{"compound": "MgFe2F6", "space_group": "Cmmm", "method": "r²SCAN+U", "formation energy [eV per atom]": -2.97}
{"compound": "Cs2AuBrF8", "space_group": "No. 71", "method": "r²SCAN+rVV10", "formation energy [eV per atom]": -1.90}
{"compound": "MgS", "space_group": "No. 156", "method": "r²SCAN", "formation energy [eV per atom]": -1.60, "lab value": "MgS (Fm-3m): formation enthalpy -82.2 kcal/mol (marked doubtful in source)"}
{"compound": "Pb7Te2Cl10", "space_group": "No. 6", "method": "GGA-PBE", "formation energy [eV per atom]": -0.98}
{"compound": "InSbTe2", "space_group": "No. 166", "method": "r²SCAN+rVV10", "formation energy [eV per atom]": -0.20}
{"compound": "Al2CrS4", "space_group": "No. 87", "method": "r²SCAN+rVV10", "formation energy [eV per atom]": -1.10}
{"compound": "PtUN2Br2", "space_group": "No. 51", "method": "r²SCAN+rVV10", "formation energy [eV per atom]": -0.64}
{"compound": "Sc8Ru3Rh4", "space_group": "No. 221", "method": "r²SCAN", "formation energy [eV per atom]": -0.81}
{"compound": "SiF", "space_group": "No. 166", "method": "r²SCAN+rVV10", "formation energy [eV per atom]": -1.79}
{"compound": "BeSbF5", "space_group": "No. 1", "method": "r²SCAN+rVV10", "formation energy [eV per atom]": -2.93}
{"compound": "LaEuHf3N5", "space_group": "R3m", "method": "r²SCAN", "formation energy [eV per atom]": -1.81}
{"compound": "AuCu3-type ThSn3", "method": "r²SCAN", "formation energy [eV per atom]": -0.42}
{"compound": "Cs2SnI6", "space_group": "No. 225", "method": "r²SCAN", "formation energy [eV per atom]": -1.08}
{"compound": "TiFeH2", "space_group": "No. 65", "system": "no spin", "method": "GGA-PBE", "formation energy [eV per atom]": -0.28}
{"compound": "TiVO(PO4)", "space_group": "No. 15", "method": "r²SCAN", "formation energy [eV per atom]": -2.69}
{"compound": "HoTa4C5", "space_group": "C2/m", "method": "GGA-PBE", "formation energy [eV per atom]": -0.56}